Compound & Space group & Case & Method & Remark & Result \\
\hline
GaN (gallium(III) nitride) & P63mc & ordered substitutional alloy with Al occupying 1/6 of the Ga sites, WZ structure, P31m Ga5AlN6 cell, charge state q = 0, tension ∥ [0001], other σij = 0 & r2SCAN meta-GGA & not checked against measurements; earlier instabilities weren't tested & ideal tensile strength (first maximum of the true stress) 35.8 GPa; engineering strain corresponding to the ideal tensile strength 13.6 %; relative change in ideal tensile strength (ITS) compared with the undoped material 3.4 % \\
GaAs (gallium(III) arsenide) & F-43m & stretched along [100] with all other stress components relaxed to a constant 4 GPa hydrostatic pressure, stress and strain in excess of their hydrostatic values & RPBE & not checked against measurements & ideal tensile strength (first maximum of the true stress) 18.5 GPa; engineering strain corresponding to the ideal tensile strength 28.8 % \\
W (tungsten) & Im-3m & uniaxial tension along [100] superimposed on a constant hydrostatic tensile stress of 2 GPa, other stress components relaxed, stress and strain relative to the hydrostatic state & RPBE & not checked against measurements & ideal tensile strength (first maximum of the true stress) 27.1 GPa; engineering strain corresponding to the ideal tensile strength 15 % \\
Si (silicon) & Fd-3m & ordered substitutional alloy with Be occupying 1/16 of the Si sites, neutral Si15Be supercell, space group F-43m, uniaxial tension along [111], all other stress components relaxed & DFT (PBEsol) & not checked against measurements; earlier instabilities weren't tested & ideal tensile strength (first maximum of the true stress) 21.0 GPa; engineering strain corresponding to the ideal tensile strength 22.5 %; relative change in ideal tensile strength (ITS) compared with the undoped material 3.9 % \\
Ge (germanium) & Fd-3m & uniaxial tension along [100] superimposed on a constant hydrostatic tensile stress of 2 GPa, other stress components relaxed, stress and strain relative to the hydrostatic state & DFT (PBEsol) & not checked against measurements & ideal tensile strength (first maximum of the true stress) 14.1 GPa; engineering strain corresponding to the ideal tensile strength 25 % \\
SiO2 (silicon dioxide) & P3121 & trigonal α-quartz lattice, stretched along [10-1-1], other strains unconstrained & r2SCAN meta-GGA & this method missed its lab check; the functionals may not fail in the same way; the indices depend on the axes' setting, which may be turned 180° about c from the usual one; the crystal gives way abruptly & ideal tensile strength (first maximum of the true stress) 5.06 GPa \\
AlN (aluminum nitride) & P63mc & ordered substitutional alloy with B occupying 1/6 of the Al sites, WZ structure, P31m Al5BN6 cell, charge state q = 0, tension ∥ [0001], other σij = 0 & DFT (PBEsol) & not checked against measurements; earlier instabilities weren't tested & ideal tensile strength (first maximum of the true stress) 30.7 GPa; engineering strain corresponding to the ideal tensile strength 10 %; relative change in ideal tensile strength (ITS) compared with the undoped material -25.3 % \\
SiC (silicon carbide) & F-43m & tensile axis ∥ [111], all other σij = 0 & RPBE & the same calculation in r2SCAN missed its lab check & ideal tensile strength (first maximum of the true stress) 43.0 GPa \\